Calculations on a P dopant on an As site (4-fold site) in Na₃Ca₃AlAs₄ in P6₃mc (1 in 16) with r2SCAN meta-GGA yield a calculated widest gap near the Fermi level of 1.370 eV and a calculated gap between filled and empty levels of 1.370 eV.
With MACE-MPA-0 (machine-learned potential), we obtain for a B dopant on a Be site in BeSnPAs in Cc (1 in 8) a substitution energy of 1.16 eV.
With SOGGA, we obtain for a (112̄0)-oriented Zr₄Sb₂AsP surface in P3̄m1 (7.7 Å film) a work function of 3.97 eV.
With HISS, we obtain for a (100)-oriented AgNbSe₃ surface in Cmcm (6.9 Å film) (remark: doubtful: this k-mesh is coarse for a metal) an electron affinity of 4.97 eV.
Calculations on a (010)-oriented IrCo₂Cu₂Al₅ surface in C2/m (8.0 Å film) with DFT (PBEsol) yield a density of states within about 0.2 eV of the Fermi level of 0.598 states/eV per atom.
With r2SCAN meta-GGA, we obtain for a (110)-oriented arsenopyrite-type FeAsTe surface (8.2 Å film) a mean distance to the nearest neighbour of 2.407 Å, a distance between the film's outermost nuclei of 8.578 Å and a shortest distance between two atoms of 2.283 Å.
Calculations on a Co dopant on a Ta site in TaSi₂ in P3₂12 (1 in 9) with r²SCAN+rVV10 yield a density of states within about 0.4 eV of the Fermi level of 0.301 states/eV per atom.
Calculations on a Cl dopant on a C site (next to 3 Hf and 3 Zr) in Hf₃Zr₂C₂N₃ in Cm (1 in 6) with rev-vdW-DF2 (remark: doubtful: it includes the strain energy of another functional's geometry) yield a substitution energy of 1.88 eV.